First-principles data

## magnetoplumbite-type strontium hexagallate
r²SCAN results
mean Bader charge (Sr): 1.66 e
mean Bader charge (Ga): 1.99 e
mean Bader charge (O): -1.34 e

## RhIr(BO3)2 (space group R-3)
r²SCAN results
mean Bader charge (Rh): 1.46 e
mean Bader charge (Ir): 1.61 e
mean Bader charge (B): 2.42 e
mean Bader charge (O): -1.32 e

## CaCoNb2N4 (space group Cmcm)
r²SCAN results
mean Bader charge (Ca): 1.48 e
mean Bader charge (Co): 0.72 e
mean Bader charge (Nb): 2.16 e
mean Bader charge (N): -1.63 e

## MnRu5 (space group P-62m)
r²SCAN results
mean Bader charge (Mn): 0.67 e
mean Bader charge (Ru): -0.13 e

## C18H15Cl6NO5 (space group P1)
r2SCAN+rVV10 results
mean Bader charge (C): 0.34 e
mean Bader charge (H): 0.17 e
mean Bader charge (O): -1.23 e
mean Bader charge (N): -1.26 e
mean Bader charge (Cl): -0.23 e

## Cu3Ag4 (space group I4mm)
r²SCAN results
mean Bader charge (Cu): 0.07 e
mean Bader charge (Ag): -0.05 e

## KNa2AsBr6 (space group R3)
r2SCAN+rVV10 results
mean Bader charge (K): 0.84 e
mean Bader charge (Na): 0.87 e
mean Bader charge (As): 1.09 e
mean Bader charge (Br): -0.61 e

## Ti4AuGaN2 (space group P-6m2)
r²SCAN results
mean Bader charge (Ti): 1.51 e
mean Bader charge (Au): -1.19 e
mean Bader charge (Ga): -1.00 e
mean Bader charge (N): -1.91 e

## CaIrSi3 (space group I4mm)
r²SCAN results
mean Bader charge (Ca): 1.40 e
mean Bader charge (Ir): -2.46 e
mean Bader charge (Si): 0.35 e

## Zr3I2Br4 (space group P3m1)
r2SCAN+rVV10 results
mean Bader charge (Zr): 1.34 e
mean Bader charge (I): -0.61 e
mean Bader charge (Br): -0.70 e

## DyNiBi (space group F-43m)
r²SCAN results
mean Bader charge (Dy): 1.50 e
mean Bader charge (Ni): -0.76 e
mean Bader charge (Bi): -0.74 e

## Li5Ti2V5O12 (space group P1)
r2SCAN+U results
mean Bader charge (Li): 0.90 e
mean Bader charge (Ti): 2.25 e
mean Bader charge (V): 1.62 e
mean Bader charge (O): -1.43 e

## Cu9Se8 (space group P1)
r²SCAN results
mean Bader charge (Cu): 0.48 e
mean Bader charge (Se): -0.54 e

## ZnScInSe3 (space group P2_1/m)
r2SCAN+rVV10 results
mean Bader charge (Zn): 0.74 e
mean Bader charge (Sc): 1.79 e
mean Bader charge (In): 0.67 e
mean Bader charge (Se): -1.07 e

## Na2Cu2TeO6 (space group C2/m)
r2SCAN+U results
mean Bader charge (Na): 0.88 e
mean Bader charge (Cu): 1.18 e
mean Bader charge (Te): 3.37 e
mean Bader charge (O): -1.25 e

## Ca2GaSn4 (space group I4/mmm)
r²SCAN results
mean Bader charge (Ca): 1.34 e
mean Bader charge (Ga): -0.45 e
mean Bader charge (Sn): -0.56 e